First-principles data

DD-r2SCAN run on 3C-SiC, B_Si–C_Si complex, in its lowest form at each charge (remark: not checked against measurements) finished: relaxation volume (charge state +1, electron reservoir at the VBM) = -12.4 Å^3, relaxation volume at charge +1, Fermi level at the bottom of the conduction band = -12.7 Å^3, lowest (most negative or least positive) strain derivative of the formation energy among defect orientations, (001) biaxial tension, charge state +1, Fermi level at the valence band maximum = 232 meV/%, (dE_f/dε_∥)_max over orientations, (001) biaxial strain, tension positive, q = +1, E_F = E_VBM = 271 meV/%, dE_f/dε for uniaxial stress ∥ [110] (ε > 0 in tension, q = +1, E_F = E_VBM, min. over orientations) = 67 meV/%, max. dE_f/dε over orientations (uniaxial stress ∥ [110], tensile ε > 0, q = +1, E_F = E_VBM) = 178 meV/%
HSE06 hybrid DFT run on HfO2 in Pca2_1, #29, Sc_Hf–Si_Hf complex, charge 0, spin 1/2, about C1 symmetry, nucleus: O with 1 Si at 1.77 Å, 1 Sc at 2.57 Å and 1 Hf at 2.65 Å, with the most spin (remark: a lower, rearranged state exists; the electron may be partly the host's own) finished: N_p↑ − N_p↓ in the atom's PAW sphere = 0.647 electrons
B3LYP-D4/C-PCM with 12 explicit outer waters run on [MoO(C2H4NO2)(OH)2(H2O)] species in an aqueous medium, octahedral, doublet, ligand bound by 1 amine N and 1 carboxyl O; ligand, in any protonation state: glycinate finished: mean coordination bond length ⟨Mo–O(carboxyl)⟩ = 2.091 angstrom, average Mo–N(amine) bond length = 2.383 angstrom, average molybdenum–oxo bond length = 1.696 angstrom, mean bond length ⟨Mo–OH⟩ = 1.946 angstrom, mean Mo–O(water) bond distance = 2.152 angstrom, number of solute–H···OH₂ hydrogen bonds to the outer waters = 4
r2SCAN+rVV10//rev-vdW-DF2 run on reaction Hf(CH3)2Cp2* → Hf(CH2)(CH3)Cp2* + H* on Si-terminated HfSi(210) (axes b < c < a) (remark: the same calculation in rev-vdW-DF2 missed its lab check) finished: forward barrier E_a,fwd, referenced to the adsorbed reactant = 1.05 eV, apparent activation barrier, referenced to the gas-phase reactant = -0.35 eV
RPBE run on a single P adatom on bare tetragonal W2N(001), of the β-Mo2N type (remark: the same calculation in r2SCAN+rVV10 missed its lab check on barriers; the surface is metastable, as it has a lower form) finished: lowest-barrier direction's hop activation energy = 2.075 eV, E_d (hopping, second easiest direction) = 2.257 eV
HSE06 hybrid DFT run on hexagonal La2O3, Si_La–V_La complex, charge -1, spin 1/2, about C1 symmetry, nucleus: O with 1 O at 2.40 Å and 4 La at 2.48 to 3.04 Å, with the most spin (remark: this charge is never the stable one) finished: ¹⁷O HFC principal value A_ii (lowest in magnitude) = 69.1 MHz, oxygen-17 hyperfine interaction tensor eigenvalue with the middle absolute value = 69.8 MHz, ¹⁷O principal hyperfine coupling constant (largest in magnitude) = -266 MHz, core contribution to the ¹⁷O Fermi contact term = 96.9 MHz
r2SCAN meta-GGA run on a-InGaO (In:Ga = 1:5), O atom (bonded to 1 In and 3 Ga; 3.89 Å from the defect) at an O vacancy (charge 0; the missing O was bonded to 1 In and 2 Ga; nearest metals In at 1.8 Å, Ga at 1.8 Å, Ga at 3.0 Å, Ga at 3.1 Å and Ga at 3.5 Å) (remark: not checked against measurements; a learned potential made the glass; with the core hole its sign may differ) finished: initial-state ΔBE(O 1s) vs. the O mean in the defect-free film = -0.22 eV, O 1s binding energy shift without final-state effects, relative to the same atom in the absence of the defect = -0.04 eV
rev-vdW-DF2 run on α-cristobalite SiO2(101) with 4.9 single silanols per nm², band of the O-H stretch of hydrogen-bonded OH bonded to Si (the higher in wavenumber of 2 such; one mode per cell) at the reacting site after the step Si-O-H* + HfCl4 → Si-O-HfCl3* + HCl (earlier: SiCl4 binds at O-H and loses Cl as HCl, then H2O replaces the grafted group's Cl with OH, releasing HCl (three times)), 1.6 nm² cell (remark: such values missed their lab check in r2SCAN+rVV10; the product may have lower forms) finished: band position (harmonic approximation) = 3410 cm⁻¹
B2GP-PLYP-D3(BJ)//ωB97X-D3(BJ) run on gaseous Hf(iPr)(NMe2)3, name: tris(dimethylamido)(isopropyl)hafnium (remark: not checked against measurements) finished: first vertical ionization energy = 7.57 eV, adiabatic ionization energy = 6.84 eV
r2SCAN-D4//ωB97X-D3(BJ) run on precursor complex for gas-phase conversion of Si(CH3)3(OCH3) and SiCl(OSiH3)3 into SiCl(CH3)3 and Si(OCH3)(OSiH3)3, singlet; second reactant: a molecular model of a chloride; surface modeled: silica (remark: not checked against measurements) finished: H(298 K) − ΣH(free reactants, 298 K) = -27.4 kJ mol⁻¹
HSE06 hybrid DFT run on ferroelectric NbLiO3, Mn_Li (remark: this charge state isn't settled) finished: r_min(Mn–O), charge state q = +3 = 1.90 angstrom, Mn dopant offset from the lattice site at q = +3 = 0.25 angstrom, r_min(Mn–O), charge state q = +2 = 1.94 angstrom, Mn dopant offset from the lattice site at q = +2 = 0.16 angstrom, r_min(Mn–O), charge state q = +1 = 2.09 angstrom, Mn dopant offset from the lattice site at q = +1 = 0.04 angstrom
DD-r2SCAN run on ordered Hf0.5Zr0.5O2 in Pc, #7, C_O–H_i complex, on the O site with 1 Hf + 2 Zr neighbours at a mean 2.11 Å, net spin 0 μB at charge +3 and 1 μB at charge +2, in a metastable form at charge +2 (remark: it has rearranged away from the named sites; one charge is never the lowest (negative U); the carrier changes its orbital on the way; such barriers missed their lab check, and real ones can be far lower) finished: activation barrier for capture of an electron at charge +3, Marcus model = 0.02 eV